Simulation summary

MgZnO₂ in space group Pmc2₁ doped to 1.3×10²¹ cm⁻³ with Al on the Zn sublattice (6.25% of sites), ordered alloy supercell, periodic charge-neutral doping, pristine r2SCAN lattice constants, SOC not included | HSE06 on r2SCAN geometries (remark: not checked against measurements) | shift of the valence band maximum on doping, referenced to the host atomic cores: -0.040 eV | spectral weight retained by the valence band edge: 89 % | Al contribution to the valence band maximum: 0.0 % | shift of the conduction band minimum on doping, referenced to the host atomic cores: -0.196 eV | spectral weight PKm(k) of the conduction band edge state: 100 % | Al character of the CBM: 1.2 %
γ-InSe (R3m) doped with As on 6.25% of the Se sites (1.1×10²¹ cm⁻³), bulk layered crystal, periodic neutral dopants, site beside 3 In (lower half of its layer, along z), undoped r2SCAN+rVV10 lattice, site symmetry 3m, no SOC | TASK on r2SCAN+rVV10 geometries (remark: not checked against measurements; another form is close in energy, and other methods may prefer it) | shift of the valence band maximum on doping, referenced to the host atomic cores: 0.262 eV | spectral weight retained by the valence band edge: 91 % | As contribution to the valence band maximum: 9.7 % | shift of the conduction band minimum on doping, referenced to the host atomic cores: 0.078 eV | spectral weight PKm(k) of the conduction band edge state: 93 % | As character of the CBM: 1.4 %
γ-InSe (R3m) doped with Cl on 6.25% of the Se sites (1.1×10²¹ cm⁻³), layered bulk, ordered neutral dopant array, site with 3 nearest In in its layer's upper half along z, undoped-host r2SCAN+rVV10 cell, no SOC | r2SCAN on r2SCAN+rVV10 geometries (remark: not checked against measurements) | shift of the valence band maximum on doping, referenced to the host atomic cores: -0.130 eV | spectral weight retained by the valence band edge: 94 % | Cl contribution to the valence band maximum: 2.9 % | shift of the conduction band minimum on doping, referenced to the host atomic cores: -0.249 eV | spectral weight PKm(k) of the conduction band edge state: 68 % | Cl character of the CBM: 8.0 %
substitutional Si_(1−x)Zn_x (Fd-3m, x = 3.12%, [Zn] = 1.5×10²¹ cm⁻³), periodic dopants in the neutral charge state, lattice vectors of the r2SCAN-relaxed undoped host, spin-orbit effects omitted | r2SCAN meta-GGA (remark: not checked against measurements) | shift of the valence band maximum on doping, referenced to the host atomic cores: 0.453 eV | spectral weight retained by the valence band edge: 77 % | Zn contribution to the valence band maximum: 11 % | shift of the conduction band minimum on doping, referenced to the host atomic cores: 0.176 eV | spectral weight PKm(k) of the conduction band edge state: 97 % | Zn character of the CBM: 2.6 %
2H-WSe₂ (P63/mmc) containing 2.0×10²¹ cm⁻³ substitutional Te_Se defects (6.25% of Se sites), periodically doped bulk layered solid, neutral dopants, cell held at the pristine r2SCAN+rVV10 size and shape, no spin-orbit interaction | TASK on r2SCAN+rVV10 geometries (remark: not checked against measurements) | shift of the valence band maximum on doping, referenced to the host atomic cores: 0.022 eV | spectral weight retained by the valence band edge: 98 % | Te contribution to the valence band maximum: 1.3 % | shift of the conduction band minimum on doping, referenced to the host atomic cores: -0.038 eV | spectral weight PKm(k) of the conduction band edge state: 98 % | Te character of the CBM: 4.4 %
2H-stacked MoTe₂ (P63/mmc) in which iodine substitutes for 2.08% of the tellurium atoms (impurity density 5.4×10²⁰ cm⁻³), periodically doped bulk layered solid, neutral dopants, cell held at the pristine r2SCAN+rVV10 size and shape, no spin-orbit interaction | LAK on r2SCAN+rVV10 geometries (remark: not checked against measurements) | shift of the valence band maximum on doping, referenced to the host atomic cores: -0.021 eV | spectral weight retained by the valence band edge: 99 % | I contribution to the valence band maximum: 0.1 % | Ev(minority spin) − Ev(majority spin): 0.039 eV | shift of the conduction band minimum on doping, referenced to the host atomic cores: -0.044 eV | spectral weight PKm(k) of the conduction band edge state: 87 %
InAs (F-43m) with Zr on 3.12% of the In sites (5.6×10²⁰ cm⁻³), periodic array of neutral dopants, at the undoped r2SCAN+rVV10 lattice, site symmetry 222, no spin-orbit coupling | r2SCAN meta-GGA (remark: not checked against measurements; another form is close in energy, and other methods may prefer it; dopant states pin the Fermi level, so the carrier count is an estimate) | shift of the valence band maximum on doping, referenced to the host atomic cores: -0.100 eV | spectral weight retained by the valence band edge: 92 % | Zr contribution to the valence band maximum: 2.4 % | Ev(minority spin) − Ev(majority spin): 0.008 eV | shift of the conduction band minimum on doping, referenced to the host atomic cores: 0.090 eV | spectral weight PKm(k) of the conduction band edge state: 94 %
O-doped AlN (P63mc, 6.25% of N sites substituted, 3.0×10²¹ cm⁻³), periodic dopants in the neutral charge state, lattice vectors of the r2SCAN-relaxed undoped host, spin-orbit effects omitted | r2SCAN meta-GGA (remark: not checked against measurements) | shift of the valence band maximum on doping, referenced to the host atomic cores: -0.142 eV | spectral weight retained by the valence band edge: 96 % | O contribution to the valence band maximum: 1.5 % | shift of the conduction band minimum on doping, referenced to the host atomic cores: -0.662 eV | spectral weight PKm(k) of the conduction band edge state: 74 % | O character of the CBM: 12 %
GaP (F-43m) with Sn on 3.12% of the Ga sites (7.7×10²⁰ cm⁻³), periodic array of neutral dopants, at the undoped r2SCAN lattice, no spin-orbit coupling | HSE06 on r2SCAN geometries (remark: not checked against measurements) | shift of the valence band maximum on doping, referenced to the host atomic cores: -0.032 eV | spectral weight retained by the valence band edge: 100 % | Sn contribution to the valence band maximum: 0.8 % | shift of the conduction band minimum on doping, referenced to the host atomic cores: -0.085 eV | spectral weight PKm(k) of the conduction band edge state: 97 % | Sn character of the CBM: 6.1 %
4H-SiC (space group P6₃mc) in which Se replaces 6.25% of the C atoms (3.0×10²¹ cm⁻³), charge-neutral periodic doping, hexagonal site bonded to 4 silicon atoms, cell fixed to the undoped r2SCAN lattice, dopant site symmetry 3m, no spin-orbit interaction | LAK on r2SCAN geometries (remark: not checked against measurements; the structure may be peculiar to so small a cell; another form is close in energy, and other methods may prefer it) | shift of the valence band maximum on doping, referenced to the host atomic cores: 0.211 eV | spectral weight retained by the valence band edge: 67 % | Se contribution to the valence band maximum: 29 %
α-Ga₂O₃ (R-3c) with Sb/(Sb+Ga) = 6.25% (2.6×10²¹ cm⁻³), periodic dopants in the neutral charge state, lattice vectors of the r2SCAN-relaxed undoped host, spin-orbit effects omitted | LAK on r2SCAN geometries (remark: not checked against measurements) | shift of the valence band maximum on doping, referenced to the host atomic cores: -0.047 eV | spectral weight retained by the valence band edge: 94 % | Sb contribution to the valence band maximum: 0.7 %
Al-doped GaN (P63mc, 6.25% of Ga sites substituted, 2.7×10²¹ cm⁻³), periodic dopants in the neutral charge state, lattice vectors of the r2SCAN-relaxed undoped host, spin-orbit effects omitted | r2SCAN meta-GGA (remark: not checked against measurements) | shift of the valence band maximum on doping, referenced to the host atomic cores: -0.041 eV | spectral weight retained by the valence band edge: 97 % | Al contribution to the valence band maximum: 0.5 % | shift of the conduction band minimum on doping, referenced to the host atomic cores: 0.057 eV | spectral weight PKm(k) of the conduction band edge state: 100 % | Al character of the CBM: 1.1 %
S-doped Ge (Fd-3m, 3.4×10²⁰ cm⁻³, 0.781 at.% substitutional S), neutral dopants in a periodic supercell, undoped r2SCAN lattice parameters, without SOC, CBM taken at L | HSE06 on r2SCAN geometries (remark: not checked against measurements; its carriers are neither clearly free nor bound) | shift of the valence band maximum on doping, referenced to the host atomic cores: -0.059 eV | spectral weight retained by the valence band edge: 96 % | S contribution to the valence band maximum: 0.7 % | shift of the conduction band minimum on doping, referenced to the host atomic cores: -0.019 eV | spectral weight PKm(k) of the conduction band edge state: 89 % | S character of the CBM: 0.7 %
bulk GaP (F-43m) in which 3.12% of the phosphorus sites are occupied by carbon (impurity density 7.7×10²⁰ cm⁻³), periodic dopants in the neutral charge state, lattice vectors of the r2SCAN-relaxed undoped host, spin-orbit effects omitted | r2SCAN meta-GGA (remark: not checked against measurements) | shift of the valence band maximum on doping, referenced to the host atomic cores: 0.046 eV | spectral weight retained by the valence band edge: 99 % | C contribution to the valence band maximum: 2.2 % | shift of the conduction band minimum on doping, referenced to the host atomic cores: 0.050 eV | spectral weight PKm(k) of the conduction band edge state: 98 % | C character of the CBM: 0.4 %
2H-WSe₂ (P63/mmc) containing 2.0×10²¹ cm⁻³ substitutional F_Se defects (6.25% of Se sites), 3D bulk layered phase, charge-neutral ordered dopants, undoped r2SCAN+rVV10 cell, dopant site with only a mirror plane (m), no spin-orbit | TASK on r2SCAN+rVV10 geometries (remark: not checked against measurements; another form is close in energy, and other methods may prefer it) | shift of the valence band maximum on doping, referenced to the host atomic cores: -0.034 eV | spectral weight retained by the valence band edge: 94 % | F contribution to the valence band maximum: 0.6 % | Ev(minority spin) − Ev(majority spin): 0.065 eV | shift of the conduction band minimum on doping, referenced to the host atomic cores: 0.046 eV | spectral weight PKm(k) of the conduction band edge state: 72 %